{"compound": "an isolated pair of neutral Mn and Ni atoms", "system": "lowest electronic state found, spin-unrestricted", "method": "scalar-relativistic r2SCAN", "net number of unpaired electrons at 0.6 Å": 5, "net number of unpaired electrons at 0.7 Å": 3, "net number of unpaired electrons at 0.8 Å": 3, "net number of unpaired electrons at 0.9 Å": 1, "net number of unpaired electrons at 1 Å": 1, "net number of unpaired electrons at 1.1 Å": 1}